Calculated properties

compound & symmetry & system & theory & remark & result \\
\hline
ZnGaInO4 & #10 & Zn vacancy (VZn), Ga and Zn ordered in rows, charge -2, atom: O with 2 Ga at 1.83 to 1.96 Å and 1 Zn at 1.91 Å, 2.1 Å from the defect & PBEsol ΔSCF on r2SCAN geometries & such values missed their lab check & O 1s binding energy shift with respect to the corresponding site in the pristine bulk -1.29 eV; O 1s core-level binding energy shift relative to the average over O sites in the perfect crystal -1.19 eV \\
amorphous indium gallium zinc oxide with an atomic ratio of In:Ga:Zn = 4:1:1 & - & O atom (neighbours Ga at 1.90 Å (which has 4 O), In at 2.15 Å (5 O), In at 2.26 Å (5 O), In at 2.30 Å (6 O); 3.95 Å from the defect) at an O vacancy holding one H (charge +1; as H on metal; the missing O was bonded to 2 In, 1 Ga and 1 Zn; nearest metals In at 2.1 Å, Ga at 2.1 Å, In at 2.2 Å, Zn at 2.4 Å and Zn at 3.4 Å) & r2SCAN ΔSCF & not checked against measurements; a learned potential made the glass; without the cell's charged background, about 0.2 eV higher per unit of positive charge & O 1s XPS binding energy shift vs. the mean over O atoms in the defect-free film 0.67 eV \\
Si(110) with an overlayer of SiO2 (model 2) & - & O atom (bonded to 2 Si at 1.64 Å with an angle of 128°; 3.6 Å from the defect's centre; 3.1 Å into the amorphous SiO2 from the interface) at a Si dangling bond (backed by three O) (charge 0; spin moment 1 μB; 3.5 Å into the amorphous SiO2 from the interface) in a stack & HSE06 ΔSCF & atoms' shifts narrowly missed their lab check; one small model of the interface; the mean of any spin-split line & O 1s chemical shift from the average binding energy in the bulk-like region of the amorphous SiO2 in the absence of the defect -0.12 eV \\
amorphous GaZnO_x (Ga/Zn = 2/1) & - & O atom (of those within 4 Å) whose 1s level changes most at an O vacancy (charge +2) & r2SCAN ΔSCF & not checked against measurements; a learned potential made the glass; without the cell's charged background, about 0.2 eV higher per unit of positive charge; some sites include a lasting rearrangement of the glass & O 1s BE shift vs. the defect-free film's O mean (average of 6 sites) 0.33 eV; O 1s BE shift vs. the defect-free film's O mean (lowest of 6 sites) 0.01 eV; O 1s chemical shift with respect to the average O 1s binding energy in the defect-free film, highest of 6 sites 1.05 eV \\
amorphous In-Ga oxide (In:Ga = 1:1) & - & O atom (neighbours In at 2.11 Å (which has 5 O), In at 2.14 Å (6 O), In at 2.19 Å (5 O), In at 2.55 Å (5 O); 3.18 Å from the defect) at an O vacancy holding one H (charge +1; as H on metal; the missing O was bonded to 3 In; nearest metals In at 2.0 Å, In at 2.2 Å, In at 2.5 Å, Ga at 3.4 Å and In at 3.4 Å) & r2SCAN ΔSCF & not checked against measurements; a learned potential made the glass; without the cell's charged background, about 0.2 eV higher per unit of positive charge & O 1s XPS binding energy shift vs. the mean over O atoms in the defect-free film 0.08 eV \\
alpha-quartz SiO2 & #154 & vacancy–Ge complex (VO–GeSi), charge +2, atom: O with 3 Si at 1.77 to 1.82 Å, 1.8 Å from the defect & r2SCAN ΔSCF & such values missed their lab check; an unsure alignment & binding-energy shift of the O 1s photoemission peak from its position in the defect-free material 3.51 eV; O 1s BE shift due to initial-state effects, relative to the perfect lattice 3.90 eV \\
pristine C54 TiSi2(001) & - & O atom (bonded to 2 H, and to Ti of the surface) of intact adsorbed H2O, coverage 0.64 per nm² & PBEsol ΔSCF on r2SCAN+rVV10 geometries & not checked against measurements; the thin slab distorts; the surface is metastable, as it has a lower form & oxygen 1s core-electron binding energy shift (ΔCEBE) from O bonded to 2 H in gaseous H2O, after addition of the work function of the surface without adsorbate -1.90 eV \\
monoclinic HfO2 & #14 & vacancy–F complex (VHf–FO), charge -3, on the O site with 3 Hf at 2.04 to 2.14 Å, atom: O with 2 Hf at 1.92 to 1.98 Å, 2.2 Å from the defect & r2SCAN ΔSCF & such values missed their lab check & O 1s binding energy shift with respect to the corresponding site in the pristine bulk -1.56 eV; O 1s core-level binding energy shift relative to the average over O sites in the perfect crystal -1.80 eV; O 1s initial-state CLS vs. the equivalent site in defect-free bulk -1.44 eV; final-state term of the O 1s CLS (referenced to the equivalent site in the defect-free bulk) -0.12 eV \\